Computed values

r2SCAN predicts that the recoil ejection of HfCl from the surface of monoclinic HfO$_{2}$($\bar{1}$11), starting from the bare surface, with 2 Cl put in place of O at 0.8 per nm² (HfCl incl. shared ligands, outward surface-normal kick, 6 Hf-O, 1 Cl-Hf surface bonds, Hf 2.45 Å below the top atom, 1.31 nm² cell, 0 K) has a pre-kick mean Hf-O bond length to the surface of 2.13 Å, a Cl–Hf bond length to the surface before the recoil of 2.56 Å, a Hf–Cl distance inside the group before the recoil kick of 2.67 Å, a summed Bader atomic charges of the moiety before the momentum kick of 1.90 e, a Bader charge on the kicked Hf atom before the kick of 2.59 e and a pre-recoil average Bader net charge of the hafnium atoms bonded to it of 2.61 e.